TiW2MoS8 in P3m1 by revTPSS => electronic density of states near the Fermi level (within about 0.4 eV) 0.131 states/eV per atom
HfW2TiO8 in P2/m by DFT-PBEsol => electronic density of states near the Fermi level (within about 0.4 eV) 0.516 states/eV per atom, spin polarization near E_F 4.52 %, largest local magnetic moment (spin contribution) 0.200 μ_B
AgPd6AuSn4 in C2/m, #12, biaxial ε_∥ = +2%, (001) plane by DFT-PBE => electronic density of states near the Fermi level (within about 0.4 eV) 0.347 states/eV per atom
Cr2SeTe in Amm2, #38, (100) plane strained biaxially by -2.25%, remaining dimensions unchanged by DFT (LDA) => electronic density of states near the Fermi level (within about 0.4 eV) 0.685 states/eV per atom, largest local magnetic moment (spin contribution) 3.518 μ_B
Ba3Zr2NbO9 in P4/mmm, #123 by DFT-PBEsol (remark: doubtful) => electronic density of states near the Fermi level (within about 0.4 eV) 0.152 states/eV per atom
Hf3Mo3C2N4 in P3m1, #156, biaxial ε_∥ = +1.5%, (11-20) plane by DFT-r2SCAN => electronic density of states near the Fermi level (within about 0.4 eV) 0.390 states/eV per atom
MnFeNiO4 in Imma, #74, uniaxial [100] strain of +0.8% by DFT-PBEsol => electronic density of states near the Fermi level (within about 0.4 eV) 0.342 states/eV per atom, spin polarization near E_F 72.74 %, largest local magnetic moment (spin contribution) 3.145 μ_B, total energy per atom referenced to zero strain 0.256 meV per atom, axial stress under uniaxial loading (tensile positive) 1.349 GPa
VO2 in I4/m, #87, under 15 GPa by DFT (LDA) (remark: doubtful: the average over energy may be far from the value at the Fermi level itself, and can even change the other way) => electronic density of states near the Fermi level (within about 0.4 eV) 0.481 states/eV per atom, spin polarization near E_F 61.43 %